Q: What does HSE06 on r²SCAN geometries give for interstitial N at the 90° Shockley partial in Si (silicon) (Fd-3m, no. 227) (Burgers vector 1/6⟨112⟩, line along ⟨110⟩, glide plane (111), core structure: glide set, with the double-period reconstruction, one defect per 15.4 Å of line) (remark: the same calculation in r2SCAN missed its lab check)?
A: The Eb to the dislocation (Eb > 0 attractive), EF − E_VBM = 0.09 eV is 1.70 eV and the Eb to the dislocation (Eb > 0 attractive), EF − E_VBM = 0.97 eV is 1.63 eV.